First-principles data

Q: What does optB88-vdW//r2SCAN+rVV10 give for the reaction O-H* + MoCl5 → O-MoCl4* + HCl at a full inhibitor layer of acetic acid (bound by AcOH + OH* → C2H3O2* + H2O; 4.1 per nm²), less one molecule per cell, on amorphous MoO₃ slab with a surface OH density of 4.1 per nm², modeling the native oxide on molybdenum (cell footprint 1.46 nm²) (remark: not checked against measurements; a structure isn't fully relaxed; one patch of a glass that a learned potential made; the reference layer relaxed to a lower form)?
A: The reaction energy between isolated reactants and isolated products is -0.07 eV.

Q: What does optB88-vdW//r2SCAN+rVV10 give for the reaction [C4H9S]* + MoO2Br2 → Br* + [C4H9S]MoO2Br* at a full inhibitor layer of butanethiol (bound by BuSH → C4H9S* + ½ H2; 6.1 per nm²), less one molecule per cell, on W (110), bare (cell footprint 1.48 nm²) (remark: not checked against measurements; the reference layer relaxed to a lower form)?
A: The final-state energy with products adsorbed, relative to reactants at infinite separation is -3.36 eV and the reaction energy between isolated reactants and isolated products is 0.69 eV.

Q: What does rev-vdW-DF2//r2SCAN+rVV10 give for the reaction Hf(MeCp)2Me(OMe) → Hf(MeCp)2Me* + OMe* (Hf(MeCp)2Me(OMe) = methoxo(methyl)bis(methylcyclopentadienyl)hafnium) on (2×2)-O/Ru(0001) with 1/4 ML of O at hcp sites (cell footprint 1.01 nm²) (remark: not checked against measurements)?
A: The final-state energy with products adsorbed, relative to reactants at infinite separation is -1.54 eV.

Q: What does HSE06-D3(BJ)//r2SCAN+rVV10 give for the reaction OctPO3H2 → C8H18O3P* + H* (by O-H scission; OctPO3H2 = octylphosphonic acid) on amorphous HfO₂ with 6.7 OH/nm² (cell footprint 2.39 nm²) (remark: not checked against measurements; one patch of a glass that a learned potential made)?
A: The final-state energy with products adsorbed, relative to reactants at infinite separation is -3.09 eV.

Task: estimate the r2SCAN+rVV10 result for the reaction Si-H* + Hf(NEtMe)4 → Si-NEtMe* + HfH(NEtMe)3 (Hf(NEtMe)4 = tetrakis(ethylmethylamido)hafnium) on Si0.5Ge0.5(100)-(2×1), with one H on each dimer atom (1.22 nm² cell) (remark: not checked against measurements; one random arrangement of the alloy).
Answer: final-state energy with products adsorbed, relative to reactants at infinite separation -0.46 eV, reaction energy between isolated reactants and isolated products 0.34 eV and ΔE_des (gaseous product) 0.80 eV

Task: estimate the RPBE//r2SCAN+rVV10 result for the reaction Ru(cymene)(chd) → C16H21Ru* + H* (by C-H scission; Ru(cymene)(chd) = (1,3-cyclohexadiene)(p-cymene)ruthenium) on TiN(111) covered by a complete O layer continuing the N sublattice, with H on one third of the O atoms (cell footprint 0.93 nm²) (remark: not checked against measurements).
Answer: final-state energy with products adsorbed, relative to reactants at infinite separation 2.96 eV

Q: What does rev-vdW-DF2//r2SCAN+rVV10 give for the reaction Hf(NMe2)4 → C8H23HfN4* + H* (by C-H scission; Hf(NMe2)4 = tetrakis(dimethylamido)hafnium) at a full inhibitor layer of butanethiol (bound by BuSH → C4H9S* + H*; 2.5 per nm²) on clean TiC(100) (cell footprint 1.21 nm²) (remark: not checked against measurements)?
A: The final-state energy with products adsorbed, relative to reactants at infinite separation is 0.19 eV.

Task: estimate the HSE06-D3(BJ)//r2SCAN+rVV10 result for the reaction O-[C3H9Si]* + Cu(dmap)2 → O-Cu(dmap)* + [C3H9Si]dmap (Cu(dmap)2 = bis(1-dimethylamino-2-propoxo)copper) at a full inhibitor layer of (dimethylamino)trimethylsilane (bound by SiMe3(NMe2) + H* → SiC3H9* + C2H7N; 2.8 per nm²), less one molecule per cell, on amorphous SiO₂ with 4.1 OH/nm² (cell footprint 1.45 nm²) (remark: not checked against measurements; one patch of a glass that a learned potential made; the slab has a lower form).
Answer: final-state energy with products adsorbed, relative to reactants at infinite separation 0.18 eV and reaction energy between isolated reactants and isolated products 0.77 eV